Compound  Space group  System  Theory  Remark  Minimum interatomic distance [angstrom]
HfTiO4  P21/c  -  DFT-PBE  -  1.955
PtGeO₃  Cc  -  DFT-PBEsol  -  1.896
CoNiAl₅  Cm  -  DFT-PBEsol  -  2.482
Ga₃AlP₂As₂  Cm  -  DFT-PBEsol  -  2.357
SnGeSb₂Te₅  Cm  -  DFT-r2SCAN  -  2.763
CuAu  C2/m  -  DFT-PBE  -  2.649
CsKH₂F₄(100) slab  I422  8.9 Å slab  DFT-PBEsol  doubtful: the cells may differ in a second way, such as a distortion that only some of them made, so their differences needn't come from the stated change  1.097
ordered PbS₀.₈Te₀.₂  C2/m  -  DFT-PBE  -  2.929
BiSb  P2₁/m  -  DFT-PBE  -  2.951
TiMoAl₄  C2/m  -  DFT-PBEsol  -  2.615
NiAu  C2/m  -  DFT-PBEsol  -  2.445
FeCo₂Ni₃  C2/m  -  DFT-PBEsol  -  2.442
SnSiO4  C2221  (110) surface, 10.2 Å film  DFT-PBEsol  doubtful  1.600
Pt4Pd  C2/m  -  DFT-PBEsol  -  2.738
WMo₂AlN₄  Cm  -  DFT-PBE  -  1.858
Pt₃Pd₂  C2/m  -  DFT-PBEsol  -  2.728
ordered Zr₀.₅Ti₀.₅O₂  P2₁  -  DFT (LDA)  -  1.874
VWSi₄  C2/m  -  DFT-PBE  -  2.569
Sc₄O₃Se₂S  C2  -  DFT-PBE  -  2.166
ordered PbSe₀.₂Te₀.₈  C2/m  -  DFT-PBE  -  3.154
CSi₇  Cm  -  DFT-PBEsol  -  1.910
Mg2CdHg2S2Te3  Cm  -  DFT (LDA)  -  2.443
InAlO₃  Cc  -  DFT-PBEsol  -  1.758
Pb3Se2Te  C2/m  -  DFT-PBE  -  3.087
L1₀-ordered AuAg(110) slab  -  8.2 Å slab  DFT-PBE  doubtful  2.880
ordered Sc₀.₆In₀.₄N  C2/m  -  DFT-PBEsol  -  2.209
SiGeN₂O  P2₁  -  DFT (LDA)  -  1.620
ordered Hf₀.₅Zr₀.₅O₂  P2₁/m  -  DFT-PBEsol  -  2.057
InGaS₃  Cm  -  DFT-PBE  -  2.240
KLaPdO₃  C2/m  -  DFT-PBE  -  2.019
ordered Sn₀.₅Ge₀.₅Te  Cm  -  DFT-PBEsol  -  2.871
RuNiSi₂  P2₁  -  DFT-PBEsol  -  2.356